DFT results

| Crystal | Space group | Theory | Result |
|---|---|---|---|
| C15 Rh2La | Fd-3m, #227 | vdW-DF3-opt1 | near-Fermi-level density of states (DOS, window half-width ≈ 0.2 eV) 0.507 states/eV per atom |
| NiPdGe | P4/nmm, #129 | DFT-HSE06 | near-Fermi-level density of states (DOS, window half-width ≈ 0.2 eV) 0.130 states/eV per atom |
| Sn2CdAs2 | R-3m, #166 | DFT-r2SCAN | near-Fermi-level density of states (DOS, window half-width ≈ 0.2 eV) 0.268 states/eV per atom |
| ZnNbTi | Imm2, #44 | DFT-r2SCAN | near-Fermi-level density of states (DOS, window half-width ≈ 0.2 eV) 0.609 states/eV per atom; Fermi velocity averaged over the Fermi surface 3.678 10⁵ m/s; direction-averaged ωp 3.890 eV; directionally averaged resistivity–mean free path product 13.59 10⁻¹⁶ Ω m² |